Computed values

1. Ti2PSe in R3m: DFT (r2SCAN) width of the hyperbolic region 0.00 eV, average interband contribution to Im(ε) in the 800–2500 nm range 28
2. ScCu2Zn4 in I4/mmm: DFT (r2SCAN) width of the hyperbolic region 0.00 eV, average interband contribution to Im(ε) in the 800–2500 nm range 34
3. LaAu5Ga3 in Cmcm: DFT (r2SCAN) width of the hyperbolic region 0.00 eV, average interband contribution to Im(ε) in the 800–2500 nm range 50
4. CaYZn3 in Cmcm: DFT (r2SCAN) width of the hyperbolic region 0.00 eV, average interband contribution to Im(ε) in the 800–2500 nm range 34
5. Ag3In2Ga2 in C2/m: DFT (r2SCAN) width of the hyperbolic region 0.00 eV, average interband contribution to Im(ε) in the 800–2500 nm range 50
6. Rh5Cu2GaB2 in P4/mbm: DFT (r2SCAN) width of the hyperbolic region 0.00 eV, average interband contribution to Im(ε) in the 800–2500 nm range 38
7. Y2Pt6Ga in C2/m: DFT (r2SCAN) width of the hyperbolic region 0.00 eV, average interband contribution to Im(ε) in the 800–2500 nm range 32
8. Lu3Pt4 in R-3: DFT (r2SCAN) width of the hyperbolic region 0.00 eV, average interband contribution to Im(ε) in the 800–2500 nm range 48
9. Y2Ni4CuGe3 in P-4m2: DFT (r2SCAN) width of the hyperbolic region 0.00 eV, average interband contribution to Im(ε) in the 800–2500 nm range 33
10. ZnIn4 in I4/m: DFT (r2SCAN) width of the hyperbolic region 0.00 eV, average interband contribution to Im(ε) in the 800–2500 nm range 41
11. Ca2Pd5Zn2Bi in P4/mbm: DFT (r2SCAN) width of the hyperbolic region 0.00 eV, average interband contribution to Im(ε) in the 800–2500 nm range 43
12. SrMgZn10 in Pmmm: DFT (r2SCAN) width of the hyperbolic region 0.00 eV, average interband contribution to Im(ε) in the 800–2500 nm range 49